{"formula": "CoMg", "sg": "Pm-3m", "xc": "optPBE-vdW", "net magnetization [μB/atom]": 0.32}
{"formula": "YLa3O", "sg": "Pm-3m, #221", "case": "same cell size and shape as La3InO", "xc": "sX-LDA", "remark": "doubtful", "N(E) within ~0.2 eV of EF [states/eV per atom]": 0.693}
{"formula": "ZrTi5C6", "sg": "P-3m1", "xc": "GFN1-xTB (tight binding)", "V/N [Å³/atom]": 10.1}
{"formula": "Al4N3P", "sg": "P3m1, #156", "xc": "HSEsol", "V/N [Å³/atom]": 12.3}